Computed values

With DFT (PBEsol), we obtain for ZrTiAu (I4mm) a Debye temperature from elastic wave velocities of 286.5 K.
With DFT (PBEsol), we obtain for AgNi2Nb (P4/mmm, #123) a Debye temperature from elastic wave velocities of 320.1 K.
With r2SCAN meta-GGA, we obtain for Al2GaN3 (Immm, #71) a Debye temperature from elastic wave velocities of 998.7 K.
With DFT (PBEsol), we obtain for CaScSeS (R3m) a Debye temperature from elastic wave velocities of 428.0 K.
Calculations on ScCaKF6 (P-6, #174) with r2SCAN meta-GGA yield a Debye temperature from elastic wave velocities of 486.2 K.
With DFT (PBEsol), we obtain for HgCuNaSiSSe3 (P1, #1) a Debye temperature from elastic wave velocities of 196.2 K.
Calculations on WMoO5 (Amm2, #38) with HSE06 hybrid DFT yield a Debye temperature from elastic wave velocities of 543.5 K.
Calculations on AuMg2Ba (R3m, #160) with DFT (PBEsol) yield a Debye temperature from elastic wave velocities of 170.5 K.
With DFT (PBEsol), we obtain for V3MoC4 (Pmm2, #25) a Debye temperature from elastic wave velocities of 469.0 K.
Calculations on SnSrSe2 (R-3m, #166) with DFT (PBEsol) yield a Debye temperature from elastic wave velocities of 247.2 K.
Calculations on TaB2 (R-3m, #166) with r2SCAN meta-GGA yield a Debye temperature from elastic wave velocities of 634.8 K. As measured, TaB2 (P6/mmm) has a Debye temperature of 545 K.
Calculations on Zn3Mg2Se4Te (Imm2, #44) with DFT (PBEsol) yield a Debye temperature from elastic wave velocities of 241.3 K.
With DFT (PBEsol), we obtain for Ac4N2Se2O (Cm, #8) a Debye temperature from elastic wave velocities of 189.6 K.
With PET-OMat-S (machine-learned potential), we obtain for SnPbAgNaCl6 (R3, #146) a Debye temperature from elastic wave velocities of 113.6 K.
With DFT (PBEsol), we obtain for AuPtIrZr (Pmmm, #47) a Debye temperature from elastic wave velocities of 331.6 K.
With DFT (PBEsol), we obtain for MgGe3S2Se2 (R-3m, #166) a Debye temperature from elastic wave velocities of 375.4 K.